hybrid DFT (HSE06) predicts that the point defect S(O) (site 2 of 3) in CaMg3O4 (Pmmm) (1 in 16) has a calculated largest energy gap near the Fermi level of 5.293 eV and a calculated energy of the lowest unoccupied state relative to the highest occupied state of 5.293 eV.

hybrid DFT (HSE06) predicts that the (110) surface of Nb6CP2 (C2/m) (6.3 Å film) has a D(E) averaged from about 0.2 eV below to about 0.2 eV above E_F of 0.443 states/eV per atom.

BEEF-vdW gives a (11-20)-oriented Co4PdNi surface (P-6m2) (3.8 Å film) a D(E) averaged from about 0.2 eV below to about 0.2 eV above E_F of 1.284 states/eV per atom, an electron spin polarization in an energy window around E_F of -71.25 % and a maximum spin magnetic moment on a single atom of 1.938 Bohr magnetons.

DFT (r2SCAN) predicts that the neutral point defect Ca(Ru) in Ca2RuZn3 (R-3m) (24-atom cell) has an average displacement of first-nearest-neighbor atoms away from the defect site of 0.149 Å and a max. displacement of host atoms of 0.158 Å.